Compound	Case	Functional	Remark	Result
pristine Cu(111)	reaction [C4H10O3P]* + MoO2Cl2 → Cl* + [C4H10O3P]MoO2Cl* at a full inhibitor layer of butylphosphonic acid (bound by BuPO3H2 → PC4H10O3* + ½ H2; 5.4 per nm²), 1.48 nm² supercell, gas pressure 10 Pa	transition-state theory on rev-vdW-DF2//r2SCAN+rVV10	not checked against measurements; a chelated product may be lower; a higher saddle may lie on the way; from a constrained structure, not a true saddle; the top may be a constrained point on the way into the layer; with estimated vibrations	log10 of the reverse rate constant in s⁻¹ (400 °C) 1.6
amorphous HfO2 with 6.7 OH per nm²	reaction O-H* + MoCl5 → O-MoCl4* + HCl, 1.19 nm² cell, gas at 10 Pa	transition-state theory on ωB97M-V//r2SCAN+rVV10	r2SCAN+rVV10 missed its lab check on sticking probabilities; one patch of a glass that a learned potential made; other bonds change too; the saddle may be that of another motion; with estimated vibrations	log10 of the reverse rate constant in s⁻¹ (250 °C) 11.1
pristine Mo(110)	reaction Mo(MeCp)(CO)2(NO) → O* + C8H7MoNO2* (Mo(MeCp)(CO)2(NO) = dicarbonyl(methylcyclopentadienyl)(nitrosyl)molybdenum), 1.12 nm² supercell, gas pressure 10 Pa	transition-state theory on r2SCAN+rVV10	this method missed its lab check on sticking probabilities	log10 of the reverse rate constant in s⁻¹ (250 °C) -24.5; log10 of the reaction probability per collision (250 °C) 0.0
clean TiN (100) facet	reaction [C2H5O]* + MoO2Cl2 → Cl* + [C2H5O]MoO2Cl at a full inhibitor layer of ethanol (bound by EtOH → C2H5O* + ½ H2; 6.7 per nm²), 1.78 nm² supercell, gas pressure 10 Pa	transition-state theory on r2SCAN+rVV10	not checked against measurements; with estimated vibrations	log10 of the reverse rate constant in s⁻¹ (400 °C) 9.8; log10 of the reaction probability per collision (400 °C) -12.0
pristine W(110)	reaction Ru(C6H6)(chd) → C12H13Ru* + H* (by C-H scission; Ru(C6H6)(chd) = (benzene)(1,3-cyclohexadiene)ruthenium), 1.13 nm² supercell, gas pressure 10 Pa	transition-state theory on rev-vdW-DF2//r2SCAN+rVV10	this method missed its lab check on sticking probabilities	log10 of the reverse rate constant in s⁻¹ (250 °C) -2.7; log10 of the reaction probability per collision (250 °C) 0.0
pristine C54-TiSi2(001)	reaction [C4H9S]* + MoCl5 → Cl* + [C4H9S]MoCl4 at a full inhibitor layer of butanethiol (bound by BuSH → C4H9S* + H*; 5.1 per nm²), 1.57 nm² supercell, gas pressure 10 Pa	transition-state theory on r2SCAN+rVV10	not checked against measurements; each molecule is taken to wait as the bound ion; from a constrained structure, not a true saddle; other bonds change too; the slab has a lower form; with estimated vibrations	log10 of the reverse rate constant in s⁻¹ (400 °C) 2.4; log10 of the reaction probability per collision (400 °C) -4.4
pristine Ru(0001)	reaction C5HF6O2* + H2O → Hhfac + OH* at a full inhibitor layer of hexafluoroacetylacetone (enol) (bound by Hhfac → C5HO2F6* + ½ H2; 2.5 per nm²), 1.57 nm² supercell, gas pressure 10 Pa	transition-state theory on rev-vdW-DF2//r2SCAN+rVV10	r2SCAN+rVV10 missed its lab check on layers' densities and losses	log10 of the reverse rate constant in s⁻¹ (250 °C) 12.6; Arrhenius activation energy of desorption of the gaseous product (250 °C) 0.87 eV; log10 of the rate constant of desorption of the gaseous product in s⁻¹ (250 °C) 12.5; log10 of the reaction probability per collision (250 °C) -5.9
amorphous Al2O3 with 7.2 OH per nm²	reaction O-H* + RuCpEt(CO)2 → O-RuEt(CO)2* + CpH (RuCpEt(CO)2 = dicarbonyl(cyclopentadienyl)(ethyl)ruthenium), 1.11 nm² cell, gas at 10 Pa	transition-state theory on optB88-vdW//r2SCAN+rVV10	r2SCAN+rVV10 missed its lab check on sticking probabilities; a higher saddle may lie on the way; one patch of a glass that a learned potential made; the slab has a lower form	log10 of the reverse rate constant in s⁻¹ (250 °C) 8.8; log10 of the reaction probability per collision (250 °C) -6.7
amorphous Ta2O5 surface bearing 4.7 OH groups per nm²	reaction O-H* + MoF6 → O-MoF5* + HF, 1.27 nm² supercell, gas pressure 10 Pa	transition-state theory on optB88-vdW//r2SCAN+rVV10	r2SCAN+rVV10 missed its lab check on sticking probabilities; a lower path may exist; a proton moves first, over the path's highest saddle; one patch of a glass that a learned potential made; other bonds change too; the slab has a lower form	log10 of the reverse rate constant in s⁻¹ (250 °C) 6.9; log10 of the reaction probability per collision (250 °C) 0.0
pristine Co(0001)	reaction Ru(C6H6)(chd) → Ru(chd)* + C6H6* (Ru(C6H6)(chd) = (benzene)(1,3-cyclohexadiene)ruthenium), 0.84 nm² supercell, gas pressure 10 Pa	transition-state theory on r2SCAN+rVV10	this method missed its lab check on sticking probabilities; a higher saddle may lie on the way; crowded by its periodic images; the saddle may be that of another motion	log10 of the reverse rate constant in s⁻¹ (250 °C) 2.0
wurtzite CoO(0001) with 5.7 bridging OH per nm² (a model of cobalt's native oxide)	reaction [C2H3O2]* + MoCl5 → Cl* + [C2H3O2]MoCl4* at a full inhibitor layer of acetic acid (bound by AcOH + OH* → C2H3O2* + H2O; 5.7 per nm²), 1.40 nm² cell, gas at 10 Pa	transition-state theory on r2SCAN+rVV10	not checked against measurements; from a constrained structure, not a true saddle; its electronic state is in doubt; other bonds change too; with estimated vibrations	log10 of the reverse rate constant in s⁻¹ (400 °C) 9.6
amorphous SiO2 surface bearing 4.1 OH groups per nm²	reaction O-H* + HfCp(NMe2)3 → O-Hf(C5H5)(NMe2)2* + HNMe2 (HfCp(NMe2)3 = (cyclopentadienyl)tris(dimethylamido)hafnium) at a full inhibitor layer of bis(dimethylamino)dimethylsilane (bound by SiMe2(NMe2)2 + H* → SiC4H12N* + C2H7N; 2.1 per nm²), 1.45 nm² supercell, gas pressure 10 Pa	transition-state theory on optB88-vdW//r2SCAN+rVV10	not checked against measurements; an unconfirmed saddle; includes a rearrangement of the surface; one patch of a glass that a learned potential made; the slab has a lower form; with estimated vibrations	log10 of the reverse rate constant in s⁻¹ (250 °C) 5.9
a-Si3N4 with an areal density of 4.3 per nm² for NH2 and 4.3 per nm² for NH	reaction N-H* + MoO2Cl2 → N-MoO2Cl* + HCl at a full inhibitor layer of 1,2,4-triazole (bound by triazole + NH2* → C2H2N3* + NH3; 3.4 per nm²), 1.16 nm² supercell, gas pressure 10 Pa	transition-state theory on HSE06-D3(BJ)//r2SCAN+rVV10	not checked against measurements; its edge-sharing tetrahedra may be unusually reactive; one patch of a glass that a learned potential made; other bonds change too; the slab has a lower form; with estimated vibrations	log10 of the reverse rate constant in s⁻¹ (400 °C) 7.9; Arrhenius activation energy of desorption of the gaseous product (400 °C) 0.75 eV; log10 of the rate constant of desorption of the gaseous product in s⁻¹ (400 °C) 9.9
Cu2O(100) model of the Cu native oxide, with 5.6 bridging OH sites per nm²	reaction [C6H6N]* + HfCl4 → Cl* + [C6H6N]HfCl3 at a full inhibitor layer of aniline (bound by aniline + OH* → C6H6N* + H2O; 4.2 per nm²), 1.43 nm² supercell, gas pressure 10 Pa	transition-state theory on optB88-vdW//r2SCAN+rVV10	not checked against measurements; from a constrained structure, not a true saddle; in the adsorbed product the ligand only bridges to the surface; with estimated vibrations	log10 of the reverse rate constant in s⁻¹ (250 °C) 7.5
a-MoO3 with 4.1 OH/nm² (Mo native oxide model)	reaction O-H* + Ru(tmm)(CO)3 → O-Ru(CO)3(tmm·H)* (Ru(tmm)(CO)3 = tricarbonyl(trimethylenemethane)ruthenium), 1.46 nm² supercell, gas pressure 10 Pa	transition-state theory on ωB97M-V//r2SCAN+rVV10	r2SCAN+rVV10 missed its lab check on sticking probabilities; one patch of a glass that a learned potential made	log10 of the reverse rate constant in s⁻¹ (250 °C) -0.9
pristine Pt(111)	reaction MoCl5 → MoCl4* + Cl* at a full inhibitor layer of aniline (bound by aniline → aniline*; 1.8 per nm²), less one molecule per cell,, 1.67 nm² supercell, gas pressure 10 Pa	transition-state theory on rev-vdW-DF2//r2SCAN+rVV10	not checked against measurements; its electronic state is in doubt; with estimated vibrations	log10 of the reverse rate constant in s⁻¹ (400 °C) 10.8